Calculated properties

PBEsol at r2SCAN's lattice gives the C-C pair (C_{O}–C_{O}) in monoclinic hafnium(IV) oxide (charge 0, at a 4-fold site of O and a 3-fold site of O, C1 symmetry) a bond length C-C (at the defect) of 1.390 Å.
HSE06 at r2SCAN's lattice predicts that the Ga-C pair (Ga_{Si}–C_{i}) in 4H-carborundum (4H polytype, charge +1, Cs symmetry) has a bond length C-C (at the defect) of 1.243 Å.